DFT results

Q: What does r2SCAN give for MoAgNaO₄ (Pnma)?
A: The electron DOS mass m_de is 0.89 mₑ, the effective conduction band density of states (300 K) is 2.1e+19 per cm³, the splitting between the lowest and second-lowest conduction bands is 0.53 eV, the effective mass of holes is 3.0 mₑ, the valence band DOS mass is 6.3 mₑ and the effective density of states at the valence band edge at 300 K is 4e+20 per cm³.

Task: estimate the r2SCAN result for the 193Ir Mössbauer spectrum of LaIr2SnGe (P4/nmm).
Answer: mean isomer shift δ with respect to metallic iridium -0.13 mm/s

Q: What does r2SCAN give for BiIrSb (P2₁/c)?
A: The interband ε_2 at 3 eV is 23 and the interband ε_2 at 5 eV is 10.

Q: What does r2SCAN give for Fe₅La₂C₄ (Fmmm)?
A: The 5d orbital population per La atom (occupied states) is 2.3, the 4f orbital population per La atom (occupied states) is 0.3, the lanthanum 4f band centre (filled states only, Fermi level at zero) is -2.22 eV, the 3d orbital population per Fe atom (occupied states) is 6.7, the iron 3d band centre (filled states only, Fermi level at zero) is -2.82 eV and the 2p orbital population per C atom (occupied states) is 3.3.

Q: What does r2SCAN give for RuAlBa₂O₆ (R-3m)?
A: The B/G is 1.97, the longitudinal sound velocity is 6.01 km/s, the transverse elastic wave velocity v_t is 3.31 km/s, the average sound speed v_avg is 3.69 km/s, the T_D is 467 K and the minimum lattice thermal conductivity is 1.3 W/mK.

Task: estimate the r2SCAN result for Ru₂NbY (P4/mmm).
Answer: reflection dip wavelength λ_dip 420 nm and reflectance R(λ_dip) 50 %

Task: estimate the r2SCAN result for CaFe2C2 (Fddd).
Answer: calculated band-gap energy 0.0 eV

Task: estimate the r2SCAN result for FeNiPd4 (Cmmm).
Answer: mean Bader basin volume V_Bader of Fe 10.1 Å3, mean Bader basin volume V_Bader of Ni 11.0 Å3 and mean Bader basin volume V_Bader of Pd 15.5 Å3

Task: estimate the r2SCAN+rVV10 result for PuPa₂Cs₂Te₆ (C2/m).
Answer: DOS(E_F) 0.53 per eV per atom

Q: What does HSE06 give for YSb₃S₆ (P2₁/m)?
A: The calculated min. direct gap is 1.53 eV, the calculated fundamental gap including spin–orbit effects is 1.49 eV and the calculated lowest direct bandgap including spin-orbit interaction is 1.50 eV.

Task: estimate the r2SCAN+U result for MnPbSr₂O₆ (P2₁/c).
Answer: EFG tensor eigenvalue V_zz for Sr -4.60 ×10²¹ V/m², strontium electric field gradient (EFG) asymmetry parameter 0.55, Sr quadrupolar coupling magnitude 33.9 MHz, max. NQR freq. (Sr) 5.51 MHz, EFG tensor eigenvalue V_zz for Pb 1.81 ×10²¹ V/m² and lead electric field gradient (EFG) asymmetry parameter 0.32

Q: What does r2SCAN give for CoRb₂H₅ (P4/mmm)?
A: The m_h* (ab plane) is 36 mₑ and the m_h* along c is 13 mₑ.

Q: What does r2SCAN give for Zn₂CuNi (Cmmm)?
A: The plasma frequency is 7.23 eV, the r.m.s. Fermi speed is 7.42 ×10⁵ m/s, the ρλ is 7.82 ×10⁻¹⁶ Ω m², the plasma frequency along the direction where it is lowest is 5.66 eV, the maximum plasma energy ħω_p is 8.37 eV and the ρλ product along the best axis is 6.50 ×10⁻¹⁶ Ω m².

Task: estimate the r2SCAN result for SrBON (P2₁/c).
Answer: electron effective mass m_e* at 2° to [10−1] 0.49 mₑ, electron m* (∥ b) 0.67 mₑ and m_n* at 22° to the bc-plane normal 0.97 mₑ

Task: estimate the r2SCAN result for RuCdO₄ (P2/c).
Answer: calculated min. direct gap 0.16 eV

Q: What does r2SCAN give for Cd₂KFr₃F₉ (P-3m1)?
A: The formation energy is -2.6 eV atom⁻¹.

Q: What does r2SCAN give for Ga₅RhZr₃ (P-62m)?
A: The resistivity–mean free path product along the worst axis is 32.6 ×10⁻¹⁶ Ω m².

Q: What does r2SCAN+rVV10 give for BaI4 (P-1)?
A: The formation energy is -1.2 eV atom⁻¹.

Task: estimate the r2SCAN result for Ti₆GeN (R-3m).
Answer: K_0 148 GPa

Task: estimate the r2SCAN result for Cs4ZnH6 (Cm).
Answer: r2SCAN gap without SOC 3.25 eV

Task: estimate the r2SCAN+rVV10 result for TaRb₂Te₃ (P-1).
Answer: mean Bader basin volume V_Bader of Rb 30.8 Å3, mean Bader basin volume V_Bader of Ta 19.6 Å3 and mean Bader basin volume V_Bader of Te 55.3 Å3

Q: What does r2SCAN give for Os₄LaB₄ (P4₂/n)?
A: The reflection dip wavelength λ_dip is 740 nm and the reflectance R(λ_dip) is 46 %.

Q: What does r2SCAN give for MnY₂O₂Se₂ (Cmc2₁)?
A: The electron DOS mass m_de is 5.6 mₑ, the effective conduction band density of states (300 K) is 3.3e+20 per cm³, the CB1–CB2 separation within the CBM spin channel is 0.26 eV, the effective mass of holes is 3.8 mₑ, the valence band DOS mass is 5.0 mₑ and the effective density of states at the valence band edge at 300 K is 2.8e+20 per cm³.

Task: estimate the r2SCAN+rVV10 result for C₁₀H₁₁NO₂ (P2₁).
Answer: electron DOS mass m_de 8.8 mₑ, effective conduction band density of states (300 K) 6.5e+20 per cm³, splitting between the lowest and second-lowest conduction bands 0.00 eV, effective mass of holes 45 mₑ, valence band DOS mass 19 mₑ and effective density of states at the valence band edge at 300 K 2e+21 per cm³